Computed values

bare W(110), reaction C8H18O3P* → C8H18O2P* + O* at a full inhibitor layer of octylphosphonic acid (bound by OctPO3H2 → PC8H18O3* + ½ H2; 5.4 per nm²), 1.48 nm² cell; transition-state theory on rev-vdW-DF2//r2SCAN+rVV10 (remark: r2SCAN+rVV10 missed its lab check on layers' densities and losses; an unconfirmed saddle; faster ways of decomposing weren't searched; the product can fall back, so it assumes a further step that takes 1 s; the products may lie far above their lowest places; the saddle covers only part of the step; with estimated vibrations); log10 of the site-normalised net rate (s⁻¹) at 150 °C, parallel reactions not considered 2.4; log10 of the site-normalised net rate (s⁻¹) at 250 °C, parallel reactions not considered 2.5; log10 of the site-normalised net rate (s⁻¹) at 350 °C, parallel reactions not considered 2.1; log10 of the site-normalised net rate (s⁻¹) at 450 °C, parallel reactions not considered 1.8